Simulation summary

Compound & Symmetry & Theory & Average atomic basin volume of silicon from Bader analysis [Å³] & Average atomic basin volume of hydrogen from Bader analysis [Å³] & Average atomic basin volume of sulfur from Bader analysis [Å³] \\
\hline
Si2H2S3 & P-421c & r2SCAN+rVV10 & 5.8 & 11.2 & 31.3 \\